DFT results

1. BaAsF in Cmcm, (001) surface, 10.7 Å film: HSE06 (remark: doubtful: it includes the strain energy of another functional's geometry) surface formation energy 0.36 J/m2
2. V3Cr3Ge2 in R32, (10-10) surface, 7.5 Å film: PBEsol surface formation energy 2.90 J/m2
3. SrMg2P2O8 in P-3, (10-11) surface, 3.9 Å film: rMS-RPBEl (remark: doubtful: it includes the strain energy of another functional's geometry) surface formation energy 0.44 J/m2
4. Ca2Ni3O8 in C2/m, (110) surface, 15.0 Å film: PET-OMat-S (machine-learned potential) surface formation energy 0.75 J/m2
5. Ta3Mo in I4/mmm, (100) surface, 9.2 Å film: PET-OMAD-S (machine-learned potential) surface formation energy 2.66 J/m2
6. CaCuIn2 in Cmcm, (010) surface, 10.6 Å film: LDA surface formation energy 0.89 J/m2
7. Pd4Cu3Al2 in P-3m1, (10-11) surface, 9.9 Å film: HSE06 (remark: doubtful: it includes the strain energy of another functional's geometry) surface formation energy 1.84 J/m2
8. Ba2SrIn in I-4, (100) surface, 14.1 Å film: PET-OMat-S (machine-learned potential) surface formation energy 0.25 J/m2